| Compound | Space group | Functional | Remark | Result |
|---|---|---|---|---|
| AlSiS3 | P-31m | LAK | - | formation energy from the elements -0.90 eV/atom |
| BiTeF | P3m1, #156 | PBEsol+D3(BJ) | doubtful: it relaxed to a cell whose proportions differ from the given one's by over 8% | computed E_g (direct) 1.172 eV |